compound; space group; case; theory; remark; result
monoclinic La2Lu2N3F3; Pm, #6; +2% equibiaxial strain in (001); DFT (PBEsol); -; "elastic strain energy 5.794 meV per atom; avg. in-plane stress (+ = tension) 3.148 GPa"
In2TeSe; -; free-standing 2D crystal, ε_biax = -1.5% in plane; SevenNet-0 (machine-learned potential); -; "elastic strain energy 3.019 meV per atom; average in-plane stress σ_2D (+ tensile, − compressive) -0.851 N/m"
monoclinic InGaAlP3; Cm, #8; -1% uniaxial strain parallel to [010]; PET-MAD-S 1.6 (machine-learned potential); -; "elastic strain energy 0.777 meV per atom; uniaxial stress (+ tensile, − compressive) -1.116 GPa"
trigonal V3Ti3Al2C4; P3m1, #156; +1.5% shear, axes [0001] and [1-100]; MACE-MPA-0 (machine-learned potential); -; "elastic strain energy 1.058 meV per atom; shear stress σ_s 1.908 GPa"
Li4NiHg2Sn; R3m; +1.6% uniaxial strain along [0001], other dimensions held; PET-OMat-S (machine-learned potential); -; "elastic strain energy 1.029 meV per atom; uniaxial stress (+ tensile, − compressive) 1.187 GPa"
rhombohedral Co2Cu3; R-3m, #166; -3% equibiaxial strain in (0001); MACE-MPA-0 (machine-learned potential); -; "elastic strain energy 27.77 meV per atom; avg. in-plane stress (+ = tension) -14.05 GPa"
hexagonal MnTe (manganese(II) telluride); P6_3/mmc, #194; +1.2% equibiaxial strain in (0001); DFT (PBE); doubtful: it relaxed to a cell whose proportions differ from the given one's by over 8%; "elastic strain energy 1.249 meV per atom; avg. in-plane stress (+ = tension) 0.809 GPa"
monoclinic Sc3AlN4; P2_1/m, #11; -2.4% equibiaxial strain in (001); PET-MAD-S 1.6 (machine-learned potential); -; "elastic strain energy 20.63 meV per atom; avg. in-plane stress (+ = tension) -13.62 GPa"
monoclinic Ag3SnP7; P2_1/m, #11; +1% equibiaxial strain in (001); PET-MAD-S 1.6 (machine-learned potential); -; "elastic strain energy 1.803 meV per atom; avg. in-plane stress (+ = tension) 1.402 GPa"
cubic LaAlO3; Pm-3m; +2.4% biaxial strain in the (111) plane; DFT (PBEsol); -; "elastic strain energy 16.74 meV per atom; avg. in-plane stress (+ = tension) 10.31 GPa"
rutile TiO2; P42/mnm; -1% uniaxial strain along [100]; GFN1-xTB (tight binding); -; "elastic strain energy 0.403 meV per atom; uniaxial stress (+ tensile, − compressive) -1.351 GPa"
Al8P2As3Sb3; P3m1; +1.2% uniaxial strain along [0001]; DFT (PBE); -; "elastic strain energy 1.307 meV per atom; uniaxial stress (+ tensile, − compressive) 1.422 GPa"
CuPt-ordered In2AsSb; -; +1.6% equibiaxial strain in (11-20); DFT-LDA; -; "elastic strain energy 4.762 meV per atom; avg. in-plane stress (+ = tension) 1.526 GPa"
ZrSSe; -; free-standing 2D crystal, ε_biax = +1% in plane; optB86b-vdW; -; "elastic strain energy 1.991 meV per atom; average in-plane stress σ_2D (+ tensile, − compressive) 0.842 N/m"
trigonal W2N (ditungsten nitride); P-31m, #162; -2% equibiaxial strain in (0001); optB88-vdW; doubtful; elastic strain energy 5.537 meV per atom
monoclinic TaWMo2Se8; Cm, #8; +1.5% uniaxial strain parallel to [010]; DFT-LDA; -; "elastic strain energy 2.401 meV per atom; uniaxial stress (+ tensile, − compressive) 2.512 GPa"